At the r²SCAN with HSE06 band edges level, a phosphorus-on-gallium antisite (P_{Ga}) in AlGa7P8 [F-43m] (4a site at (0, 0, 0)) shows a number of unpaired electrons (q = +2) of 0.00, a number of unpaired electrons (q = +1) of 1, a number of unpaired electrons (q = 0) of 0.00 and a number of unpaired electrons (q = -1) of 1.
At the r²SCAN with HSE06 band edges level, a magnesium substitutional on copper (Mg_{Cu}) in CuLiO [I4/mmm] shows a number of unpaired electrons (q = +1) of 0.00 and a number of unpaired electrons (q = 0) of 1.
At the r²SCAN with HSE06 band edges level, La on Ba's site in Ba5V3O12F [P63/m] (site 4f at 1/3 2/3 0.0) (remark: further charges may be stable) shows a number of unpaired electrons (q = +1) of 0.00 and a number of unpaired electrons (q = 0) of 1.
According to r²SCAN with HSE06 band edges, a tantalum-on-platinum antisite (Ta_{Pt}) in Pt3Se8Ta2 [Pbam] (2a site at (0, 0, 0)) has a number of unpaired electrons (q = +3) of 0.00, a number of unpaired electrons (q = +2) of 1 and a number of unpaired electrons (q = +1) of 0.00.
At the r²SCAN with HSE06 band edges level, a cobalt substitutional on scandium (Co_{Sc}) in C3Sc4 [I-43d] (remark: further charges may be stable) shows a number of unpaired electrons (q = 0) of 4, a number of unpaired electrons (q = -1) of 3 and a number of unpaired electrons (q = -2) of 2.
At the r²SCAN+rVV10 with HSE06 band edges level, a vacancy on the cadmium sublattice (V_{Cd}) in Ag2CdSe2SiTe2 [C2] shows a number of unpaired electrons (q = 0) of 0.00, a number of unpaired electrons (q = -1) of 1 and a number of unpaired electrons (q = -2) of 0.00.
According to r²SCAN with HSE06 band edges, a nitrogen substitutional on oxygen (N_{O}) in O7PbTi3 [P2_1/m] (Wyckoff position 2e at (0.36, 0.25, 0.48)) has a number of unpaired electrons (q = +2) of 1, a number of unpaired electrons (q = +1) of 0.00, a number of unpaired electrons (q = 0) of 1 and a number of unpaired electrons (q = -1) of 0.00.
At the r²SCAN with HSE06 band edges level, a vacancy on the zirconium sublattice (V_{Zr}) in O6Si2Zr [C2/c] (remark: further charges may be stable) shows a number of unpaired electrons (q = -4) of 0.00.
At the r²SCAN with HSE06 band edges level, a carbon substitutional on oxygen (C_{O}) in GeO6Se2 [P2_1/c] (Wyckoff position 4e at (0.28, 0.16, 0.98)) shows a number of unpaired electrons (q = +4) of 0.00, a number of unpaired electrons (q = +3) of 1, a number of unpaired electrons (q = +2) of 0.00, a number of unpaired electrons (q = +1) of 1, a number of unpaired electrons (q = 0) of 0.00 and a number of unpaired electrons (q = -1) of 1.
According to r²SCAN with HSE06 band edges, an indium substitutional on silicon (In_{Si}) in β-silicon nitride (remark: further charges may be stable) has a number of unpaired electrons (q = 0) of 1 and a number of unpaired electrons (q = -1) of 0.00.
According to r²SCAN with HSE06 band edges, a manganese substitutional on antimony (Mn_{Sb}) in Ba4NaO12Sb3 [Im-3m] has a number of unpaired electrons (q = +2) of 0.00, a number of unpaired electrons (q = +1) of 1, a number of unpaired electrons (q = 0) of 2, a number of unpaired electrons (q = -1) of 3 and a number of unpaired electrons (q = -2) of 4.
At the r²SCAN with HSE06 band edges level, a vacancy on the zirconium sublattice (V_{Zr}) in zirconium titanate [P2/c] shows a number of unpaired electrons (q = +4) of 0.00, a number of unpaired electrons (q = +3) of 1, a number of unpaired electrons (q = 0) of 2, a number of unpaired electrons (q = -1) of 1, a number of unpaired electrons (q = -2) of 0.00 and a number of unpaired electrons (q = -4) of 0.00.
According to r²SCAN with HSE06 band edges, an oxygen interstitial (O_{i}) in Al2O5Si [Pnnm] has a number of unpaired electrons (q = +2) of 0.00, a number of unpaired electrons (q = +1) of 1, a number of unpaired electrons (q = 0) of 0.00, a number of unpaired electrons (q = -1) of 1 and a number of unpaired electrons (q = -2) of 0.00.
According to r²SCAN with HSE06 band edges, Nb on Ti's site in Ti3O3N2 [Cm] (site 2a at 0.73 0 0.89) (remark: further charges may be stable) has a number of unpaired electrons (q = +1) of 0.00 and a number of unpaired electrons (q = 0) of 1.
At the r²SCAN with HSE06 band edges level, a phosphorus interstitial (P_{i}) in As7Ga8P [F-43m] shows a number of unpaired electrons (q = +1) of 0.00, a number of unpaired electrons (q = 0) of 1 and a number of unpaired electrons (q = -1) of 0.00.
According to r²SCAN with HSE06 band edges, Fe on Cu's site in Cu2WO4 [P-1] (site 2i at 0.22 0.7 0.4) has a number of unpaired electrons (q = +1) of 4, a number of unpaired electrons (q = 0) of 3 and a number of unpaired electrons (q = -1) of 2.
According to r²SCAN with HSE06 band edges, Mn on Li's site in LiBO2 [I-42d] (remark: further charges may be stable) has a number of unpaired electrons (q = -4) of 2.
At the r²SCAN with HSE06 band edges level, a vacancy on the oxygen sublattice (V_{O}) in DyO2Rb [R-3m] (remark: further charges may be stable) shows a number of unpaired electrons (q = +2) of 0.00, a number of unpaired electrons (q = +1) of 1 and a number of unpaired electrons (q = 0) of 0.00.
According to r²SCAN with HSE06 band edges, Nb on Ti's site in ZnTi(BO3)2 [P21/c] has a number of unpaired electrons (q = +1) of 0.00 and a number of unpaired electrons (q = 0) of 1.
At the r²SCAN with HSE06 band edges level, a vacancy on the palladium sublattice (V_{Pd}) in Ca2O4Pd [Pbam] (remark: further charges may be stable) shows a number of unpaired electrons (q = 0) of 2, a number of unpaired electrons (q = -1) of 3, a number of unpaired electrons (q = -2) of 2, a number of unpaired electrons (q = -3) of 1 and a number of unpaired electrons (q = -4) of 0.00.
At the r²SCAN with HSE06 band edges level, Li on Zn's site in Sr2ZnS3 [Pnma] shows a number of unpaired electrons (q = +1) of 0.00, a number of unpaired electrons (q = 0) of 1 and a number of unpaired electrons (q = -1) of 0.00.
At the r²SCAN+rVV10 with HSE06 band edges level, a nitrogen substitutional on oxygen (N_{O}) in tin(II) hydrogen phosphate [P2_1/c] (Wyckoff position 4e at (0.49, 0.08, 0.77)) (remark: further charges may be stable) shows a number of unpaired electrons (q = 0) of 1 and a number of unpaired electrons (q = -1) of 0.00.
According to r²SCAN with HSE06 band edges, Cu on Sn's site in Cu2CdSnS4 [Pmn21] has a number of unpaired electrons (q = 0) of 3 and a number of unpaired electrons (q = -1) of 2.
At the r²SCAN with HSE06 band edges level, a strontium-on-magnesium antisite (Sr_{Mg}) in Mg2N2Sr [P-3m1] shows a number of unpaired electrons (q = +1) of 1 and a number of unpaired electrons (q = 0) of 0.00.